DFT results

bond scission of adsorbed HCOO that gives HCO* and O* on ruthenium (10-11)
functional: r²SCAN+rVV10//rev-vdW-DF2
remark: the same calculation in rev-vdW-DF2 missed its lab check
activation barrier from the adsorbed reactant: 0.76 eV

BH3* → BH2* + H* on Mo(110) precovered with 7.1 F/nm², 1.12 nm² of surface per periodic cell
functional: rev-vdW-DF2
remark: this method missed its lab check on clean surfaces' barriers; the layer rearranges into a higher form than its reference, and a lower one may exist
activation barrier from the adsorbed reactant: 0.30 eV
reverse activation barrier from the separately adsorbed products: 0.40 eV
energy of the transition state less that on the clean surface, both relative to the gas: 0.53 eV